Compound, Space group, Theory, Energy of formation [eV per atom]
Ca₂Co₃As₄, "P4mm, tetragonal", DFT-PBEsol, -0.63